We ran DFT-PBEsol on SiC7 (Cm, monoclinic) and found that its formation energy is 0.42 eV/atom. When ordered Zn0.4Cd0.6S0.6Se0.4 (R3m, rhombohedral) is calculated with TPSS (remark: doubtful: it includes the strain energy of another functional's geometry), the formation energy is -0.61 eV/atom. We ran RPA@r2SCAN on AlMo (C2/m) and found that its formation energy is -0.14 eV/atom. When Ba2CoZnO2S2 (P3m1, trigonal) is calculated with optB88-vdW (remark: doubtful: it includes the strain energy of another functional's geometry), the formation energy is -1.95 eV/atom. We ran DFT-r2SCAN on Cd5Mg2Te7 (R3m, rhombohedral) and found that its formation energy is -0.70 eV/atom. We ran DFT-r2SCAN on Pb4CuSe2Te3 (I4mm, tetragonal) and found that its formation energy is -0.35 eV/atom. When ZrSn2S3Se3 (Cm, monoclinic) is calculated with rev-vdW-DF2, the formation energy is -0.74 eV/atom. We ran TPSS on Sb2RuTiO6 (C2/m, monoclinic) and found that its formation energy is -1.38 eV/atom. We ran DFT-PBEsol on Ag2Al2SeS3 (C2/m) and found that its formation energy is -0.58 eV/atom. When ordered Ba0.5Sr0.5Ta0.5Nb0.5O3 (F-43m, cubic) is calculated with SCAN+rVV10, the formation energy is -3.22 eV/atom. We ran DFT-r2SCAN on MnRuPt2Ni2 (P2/m, monoclinic) (remark: doubtful: it includes the strain energy of another functional's geometry) and found that its formation energy is -0.10 eV/atom. When ordered ZrAl1.5Ga0.5 (Fmmm, orthorhombic) is calculated with DFT-r2SCAN, the formation energy is -0.51 eV/atom. When ordered Ir3Sn0.5Ge0.5 (P4_2/mcm, tetragonal) is calculated with DFT (LDA) (remark: doubtful: it includes the strain energy of another functional's geometry), the formation energy is 0.01 eV/atom. We ran DFT-PBEsol on ZnAl2C (R-3m) and found that its formation energy is 0.13 eV/atom. We ran SCAN on FeCo2Al4 (I4/mmm, tetragonal) (remark: doubtful: it includes the strain energy of another functional's geometry) and found that its formation energy is -0.42 eV/atom. We ran r2SCAN+rVV10 on C16H14IN3O2 (P1) and found that its formation energy is -0.08 eV/atom. We ran DFT-PBEsol on Ir8Ag (I4/mmm, tetragonal) and found that its formation energy is 0.41 eV/atom. We ran MACE-MPA-0 (machine-learned potential) on Zr2AuAl (I4/mmm, tetragonal) and found that its formation energy is -0.49 eV/atom. We ran WC on FeRhPdGa (F-43m, cubic) (remark: doubtful: it includes the strain energy of another functional's geometry) and found that its formation energy is -0.35 eV/atom. We ran PET-OMat-S (machine-learned potential) on a nanosheet of GeBiSbTe4 and found that its formation energy is -0.13 eV/atom. When Zr6SiP2 (P-62m, hexagonal) is calculated with DFT (LDA) (remark: doubtful: it includes the strain energy of another functional's geometry), the formation energy is -1.02 eV/atom. When In4Al2N3As3 (P3m1, trigonal) is calculated with DFT-r2SCAN, the formation energy is -0.14 eV/atom. When Ba2BiI (P4/mmm, tetragonal) is calculated with PET-OMat-S (machine-learned potential), the formation energy is -1.29 eV/atom. We ran r2SCAN+D3(BJ) on HfZrSnTe6 (R-3) and found that its formation energy is -0.69 eV/atom. When RuAu5 (C2/m, monoclinic) is calculated with BLYP (remark: doubtful: it includes the strain energy of another functional's geometry), the formation energy is 0.28 eV/atom. When TiNi3Au2 (Cmmm, orthorhombic) is calculated with DFT-r2SCAN, the formation energy is -0.23 eV/atom. We ran DFT-r2SCAN on Hf2CuCo3 (P6_3/mmc, hexagonal) and found that its formation energy is -0.24 eV/atom. We ran PET-OMat-S (machine-learned potential) on CaLiGe (P63/mmc) and found that its formation energy is -0.45 eV/atom. We ran mBEEF on V3WC4 (P4/mmm, tetragonal) and found that its formation energy is -0.28 eV/atom. We ran GAM on ordered YSc0.5In0.5N2 (I-4m2, tetragonal) (remark: doubtful: it includes the strain energy of another functional's geometry) and found that its formation energy is -0.65 eV/atom. When NiPd2CuSn4 (C2/m, monoclinic) is calculated with DFT-PBEsol, the formation energy is -0.37 eV/atom. When BaSmGe2 (Cmcm) is calculated with DFT-r2SCAN, the formation energy is -0.75 eV/atom.